Calculated properties

According to DFT (PBEsol), ordered K₀.₅Rb₁.₅ZnSe₂ (Cm) has a compression modulus of 22 GPa.
According to DFT (PBEsol), MoTa₃O₆ (R3) has a cell volume per atom of 11.1 Å³ per atom.